Calculated properties

Within r2SCAN on r2SCAN+rVV10 geometries, a polar o-phase (Pca21) HfO$_{2}$ (100) film with 6 layers of metal ions and vacuum on both sides (polar c direction, nothing adsorbed, each 51 Å² 1×2 cell with 1 O vacancy and 1 Mg in place of Hf, Mg in the second cation plane from the top) (remark: the same calculation in r2SCAN+rVV10 missed its lab check; the doped film is only metastable with the dopants in the middle; includes a rearrangement of a face with the dopants in the middle) is found to have a segregation energy relative to the film midplane, with E$_{seg}$ < 0 meaning segregation is favourable of -0.621 eV per Mg. a freestanding (101)-oriented tetragonal ZrO$_{2}$ (P42/nmc) thin film with a thickness of 6 cation layers (indices referred to a 3.6 × 3.6 × 5.2 Å cell, clean surfaces, 1 Mg substituting for Zr and 1 O vacancy per 45 Å² surface cell, dopants in the second cation layer from the surface) was studied in one-shot HSE06 on r2SCAN+rVV10 orbitals and geometries (remark: the same calculation in r2SCAN+rVV10 missed its lab check; the doped film is only metastable with the dopants in the middle; includes a rearrangement of a face with the dopants in the middle), where its segregation energy relative to the film midplane, with E$_{seg}$ < 0 meaning segregation is favourable equals -1.027 eV per Mg.